DFT results

crystal; system; theory; result
gaseous PEt2; -; PBE0-D3(BJ); "P-C distance (centre to ligand) 1.847 Å; intrinsic atomic orbital charge on the central P 0.31 e; Bader charge on the central P 0.97 e"
gaseous P(tBu); name: (tert-butyl)phosphorus; ωB97X-D3(BJ); P-C distance (center to ligand) 1.855 Å
gaseous PMe2(SMe); name: (methanethiolato)dimethylphosphine; ωB97X-D3(BJ); "P-C distance (center to ligand) 1.839 Å; P-S distance 2.104 Å; C-P-C angle 99 degrees; smallest C-P-S angle 99 degrees; largest C-P-S angle 101 degrees"